RPBE on r2SCAN geometries run on substitutional silicon on an zirconium site in a-Ni50Zr50, average over sites (remark: the same calculation in r2SCAN missed its lab check; a learned potential made the glass; some hops differ from the host atom's; only 1 site gave a value; sites were chosen for an easy hop of the host's atom) finished: activation energy of the vacancy hop relative to that of Zr itself (difference in barriers minus vacancy binding) = 0.24 eV
optB88-vdW//rev-vdW-DF2 run on COOH adsorbed on Mo(110) precovered with 1.1 PhMe per nm², A = 1.75 nm² (remark: the same calculation in rev-vdW-DF2 missed its lab check on clean surfaces; the clean surface's cell may differ in width) finished: change in E_ads with respect to the pristine surface (positive = less strongly bound) = -0.05 eV
HSE06-D3(BJ)//r2SCAN+rVV10 run on α-cristobalite SiO2(101) at 4.9 NH2/nm², etch step (*O)SiF3 + HF(g) + HF(g) → *OH + HF(g) + SiF4(g) (HF breaking the last Si-O back bond, with a second HF as the proton's relay; once the site has reacted with 2 HF), in-plane cell area of 1.63 nm² (remark: not checked against measurements; a better way to the gas may need less; the surface is metastable, as it has a lower form) finished: total desorption energy of the two gaseous products = 1.01 eV
r2SCAN+rVV10 run on polar orthorhombic (Pca21) HfO2 with Mg on 6.25% of the cation sites and Nb on 12.5% of the cation sites, stress-free, one quasi-random Hf26Nb4Mg2O64 cell, single domain, axis 1 the long one and 3 along the polarization as counted from fluorite (remark: not checked against measurements) finished: d33 = -1.9 pm/V, d31 = -4.7 pm/V, d32 = -2.0 pm/V, d15 = -3.3 pm/V, d24 = 7.3 pm/V, piezoelectric strain coefficient d33,f of a laterally clamped film, along c = -3.76 pm/V
transition-state theory on RPBE with PBEsol's prefactor run on Cl adatom on W(211) (remark: the same calculation in r2SCAN+rVV10 missed its lab check on barriers) finished: surface-diffusion hop rate per path, second-lowest-barrier direction, 25 °C = 7.4e-06 s⁻¹, surface-diffusion hop rate per path, second-lowest-barrier direction, 100 °C = 0.028 s⁻¹, surface-diffusion hop rate per path, second-lowest-barrier direction, 250 °C = 340 s⁻¹, surface-diffusion hop rate per path, second-lowest-barrier direction, 400 °C = 62000 s⁻¹
HSE run on ZnMgO2 (space group Pmc21), Sb substituting for Mg (Sb(Mg)), ordered alloy (remark: this charge state isn't settled) finished: minimum Sb–O interatomic distance in charge state +3 = 1.88 Å, magnitude of the Sb displacement from its lattice site for defect charge +3 = 0.05 Å, minimum Sb–O interatomic distance in charge state +1 = 2.00 Å, magnitude of the Sb displacement from its lattice site for defect charge +1 = 0.15 Å
r2SCAN+rVV10 run on polar orthorhombic (Pca21) ZrO2 with Be on 3.12% of the cation sites and compensating vacancies on 1.56% of the O sites, (001) film at -2% biaxial strain, one quasi-random Zr31BeO63 cell, uniform polarization reversal with the polar and spacer layers swapping roles (remark: this method missed its lab check; real films switch at far lower fields) finished: Ec,int from the path's maximum slope, forward direction = 7.3 MV/cm, intrinsic Ec from the steepest slope of the path (backward) = 8.3 MV/cm
ωB97X-D3(BJ) run on transition state of the gas-phase protolysis Ir(acac)(CO)2 + (CH3)2NNH2 → Ir(CH3N(CH3)NH)(CO)2 + Hacac, singlet path; Hacac: acetylacetone (enol), acac: acetylacetonate finished: breaking Ir–O bond length = 2.09 Å, Ir-O Mayer bond order (breaking bond) = 0.32, breaking H–N bond length = 2.29 Å, H-N Mayer bond order (breaking bond) = 0.04, forming Ir–N bond length = 2.04 Å, Mayer bond order of the forming Ir-N bond = 0.69
rev-vdW-DF2 run on solid Y(bipy)(hfac)3, ordered model of a disordered molecular solid, space group P21/c, 8 formula units in the primitive cell, assumed isostructural with the dysprosium analog (remark: this method missed its lab check on differences between like compounds; this functional's sublimation energies depend on the pseudopotentials) finished: magnitude of the static lattice energy (vibrations neglected) = 165.2 kJ/mol, heat of sublimation at 298 K (approximated as static energy − 2RT) = 160.2 kJ/mol, energy required to separate the crystal into isolated molecules frozen at their crystal geometry = 180.7 kJ/mol, negative of the intramolecular strain energy in the crystal = -15.5 kJ/mol
r2SCAN+rVV10 run on rearranged bare-surface C54-TiSi2(001) with 5.1 S atoms per nm² adsorbed, cell area 1.57 nm² (remark: a rebuilt layer, which a real surface needn't reach; from a provisional projection) finished: mean ICOHP of the intact back bonds to Si, Ti before the modification (surface Si bonded to 1 S of the added atoms) = -2.61 eV, mean ICOHP of the intact back bonds to Si, Ti after the modification (surface Si bonded to 1 S of the added atoms) = -2.26 eV
r2SCAN ΔSCF run on amorphous In-Ga oxide (In:Ga = 2:1), Ga atom (neighbours O at 1.94, 1.95, 1.98, 1.98 and 1.99 Å; H at 1.83 Å; nearest metal In at 2.86 Å; 1.83 Å from the defect) at an O vacancy holding one H (charge +1; as H on metal; the missing O was bonded to 2 In and 1 Ga; nearest metals In at 1.9 Å, Ga at 2.0 Å, In at 2.5 Å, In at 3.4 Å and In at 3.4 Å) (remark: not checked against measurements; a learned potential made the glass; without the cell's charged background, about 0.2 eV higher per unit of positive charge) finished: Ga 2p XPS binding energy shift vs. the mean over Ga atoms in the defect-free film = -0.31 eV
PBEsol ΔSCF on r2SCAN+rVV10 geometries run on hydroxylated β-Ga2O3(010), with 5.8 terminal OH and 5.8 bridging OH per nm², F atom (in F6Mo; bonded to Mo, and to Ga of the surface; accepting an H bond from O; one of 2 alike) of reacted MoF6 (split into F5MoO (with O from the slab, on Ga) and F (on Ga)), coverage 0.73 per nm² (remark: not checked against measurements; other products may be lower) finished: F 1s XPS chemical shift referenced to the F atom bonded to Mo in the free MoF6 molecule = -3.44 eV
r²SCAN run on AlV2C (space group P63/mmc), Ti at an interstitial site (Ti(i)) (remark: not checked against measurements; it pushes an atom of V off its site) finished: dissolution energy of Ti, referenced to bulk Ti = 3.58 eV
TASK run on interstitial oxygen close to the interface of amorphous Al2O3 with the (001) face of In2O3 in the bixbyite structure, at a depth of 0.4 Å in amorphous Al2O3 from interface 2, bonded to 2 Al + 1 In for q = +2 and to 4 Al for q = -2 (remark: one site in one model; one charge is only metastable; the glass itself may hold the carrier; the defect moves or rebonds away from this site; its depth differs with its charge; the same calculation in HSE06 missed its lab check) finished: +1/0 thermodynamic transition level with respect to the VBM of bixbyite In2O3 = 0.10 eV
HSE06//r2SCAN+rVV10 run on In0.5Ga0.5As (110) surface, bare before adsorption, with 8.2 × 10¹⁴ Cl atoms/cm² adsorbed, removal of one surface atom as AsCl3(g), cell area 1.46 nm² (remark: not checked against measurements; a rebuilt layer, which a real surface needn't reach; an upper bound; the alloy is an ordered stand-in) finished: E_removal (easiest site found, any ligands from the surface) = 2.35 eV
PBE0-D3(BJ) on r2SCAN+rVV10 geometries run on boron-doped amorphous silica (4 B per 15 Si, Si30B8O72 supercell), one N2 molecule, most stable location in one simulation box, center-to-nearest-atom distance in undisturbed glass: 3.16 Å, shortest contact: N···O 3.08 Å (remark: not checked against measurements; the glass is a bond-switching model) finished: solution energy (relative to the free gas, negative if bound) = -0.29 eV